Q: What does r²SCAN + spin-orbit coupling give for SrAg₂Ge₂ [I4/mmm, #139] (remark: not checked against measurements)?
A: The a-axis ρ₀λ figure of merit in the constant-mean-free-path approximation is 18.8 ×10⁻¹⁶ Ω m², the ρ₀λ product along c (constant mean free path approximation) is 12.3 ×10⁻¹⁶ Ω m² and the ρλ averaged over directions at constant λ is 16.0 ×10⁻¹⁶ Ω m².